Q: What does r2SCAN meta-GGA give for pyrochlore-type indium disilicate?
A: The net magnetization is 0.00 μB/atom.